First-principles data

compound, case, method, remark, highest harmonic wavenumber of H [cm-1], Bader charge of H [e]
amorphous indium tungsten zinc oxide (In:W:Zn = 3:1:2 in atomic ratio) with interstitial hydrogen, "-1 charge state, H–In bond length 1.74 Å, shortest H···O distance 2.68 Å", DFT (r2SCAN), a learned potential made the glass; this method's wavenumbers just missed their lab check, 1641, -0.36
interstitial H in amorphous In-Hf-Zn oxide (In:Hf:Zn = 3:1:2), "charge -1, with H bonded to Zn at 1.66 Å, Zn at 1.70 Å, and 2.63 Å from the nearest O", DFT (r2SCAN), a learned potential made the glass; this method's wavenumbers just missed their lab check, 1510, -0.42
interstitial H in amorphous Ga-Sn oxide (Ga:Sn = 1:1), "charge -1, with H bonded to Sn at 1.67 Å, Ga at 1.72 Å, and 2.23 Å from the nearest O", DFT (r2SCAN), a learned potential made the glass; this method's wavenumbers just missed their lab check, 2306, -0.40
H_O (one H on an O site) in amorphous In-Ga-Sn oxide with In:Ga:Sn = 4:1:1, "H attached to In (1.78 Å) and a second In (1.90 Å), 2.77 Å from the closest O, charge state q = +1", DFT (r2SCAN), a learned potential made the glass; this method's wavenumbers just missed their lab check, 1818, -0.42
H_O (one H on an O site) in amorphous In-Ga-Mg oxide with In:Ga:Mg = 1:1:1, "H attached to In (1.80 Å) and a second In (2.40 Å), 2.81 Å from the closest O, charge state q = +1", DFT (r2SCAN), a learned potential made the glass; this method's wavenumbers just missed their lab check, 1498, -0.46
an O vacancy holding one H in amorphous In-Mg oxide (In:Mg = 5:1), "charge -1, with H bonded to In at 1.83 Å, Mg at 2.22 Å, In at 2.44 Å, and 2.39 Å from the nearest O", DFT (r2SCAN), a learned potential made the glass; this method's wavenumbers just missed their lab check, 1517, -0.52
amorphous aluminum tin zinc oxide (Al:Sn:Zn = 1:2:4 in atomic ratio) with interstitial hydrogen, "H attached to Zn (1.60 Å) and a second Zn (1.71 Å), 2.28 Å from the closest O, charge state q = -1", DFT (r2SCAN), a learned potential made the glass; this method's wavenumbers just missed their lab check, 1741, -0.41